Calculated properties

Within DFT (PBEsol), Ru2Co3Ni5Ag6 (space group P1) is found to have a D(E) averaged from about 0.4 eV below to about 0.4 eV above E_F of 1.132 states/eV per atom, a DOS spin polarization near E_F of -47.05 %, a maximum site-projected spin moment of 1.816 Bohr magnetons and a ΔE_mix vs. Cm RuCo4Ag3 and Cm RuNi4Ag3 of -1.361 meV per atom.

Bi2STeCl2 (space group P3m1) was studied in rVV10, where its isotropic shear modulus μ (Hill approximation) equals 12.97 GPa, its E_Hill equals 33.50 GPa, its elastic constant C11 equals 56.54 GPa and its elastic constant C12 equals 23.23 GPa.

Nb-site Lu in trigonal LiNbO3 (1 in 8) was studied in r2SCAN+rVV10, where its total magnetization of the cell equals 2 Bohr magnetons and its maximum site-projected spin moment equals 0.735 Bohr magnetons.

A (10-10)-cut slab of SrLa2Cu6 (about 13 Å thick ({11-20} on the underlying hexagonal axes), with Li for the outermost Cu) was studied in r2SCAN meta-GGA, where its net spin moment equals 0.12 μB per atom.

Mg-site Sn (4-fold site) in Ba2Mg3In4Al (space group C222) (1 in 9) was studied in vdW-DF-C09 (remark: doubtful: it includes the strain energy of another functional's geometry), where its energy of substitution equals -0.29 eV.

Within SCAN+rVV10, the (101) surface of Zr4AuGe (space group P4/mcc) (4.2 Å film) is found to have a D(E) averaged from about 0.2 eV below to about 0.2 eV above E_F of 1.059 states/eV per atom.

A neutral H interstitial in Lu2Te3 (space group Fddd) (40-atom cell) was studied in r2SCAN meta-GGA, where its calculated largest gap near E_F equals 1.003 eV and its calculated highest occupied to lowest unoccupied eigenvalue gap equals 0.000 eV.

Within HSE06 hybrid DFT, the (100) surface of RbSnCl3 (space group P21/m) (22.0 Å film) is found to have an ionisation energy of 6.34 eV.

Within r2SCAN+SOC, a neutral B interstitial in Y3Au2Al (space group P4/mmm) (24-atom cell, from the pure elements) (remark: doubtful: it includes the strain energy of another functional's geometry) is found to have a defect formation enthalpy ΔH_f of 0.75 eV.

A neutral Ti-on-Mo antisite (site 2 of 2) in Ti2SiMoC4 (space group P3m1) (48-atom cell, from the pure elements) was studied in DFT (PBEsol), where its defect formation enthalpy ΔH_f equals -1.30 eV.

Within vdW-DF2, a freestanding sheet of TiNiSnS3 (space group P21/m) (3 layers) is found to have a cleavage energy of 0.48 J m⁻².

Within r2SCAN+SOC, a neutral Ag vacancy in Mg2Au9Ag (space group P4/mmm) (48-atom cell) is found to have a D(E) averaged from about 0.4 eV below to about 0.4 eV above E_F of 0.297 states/eV per atom.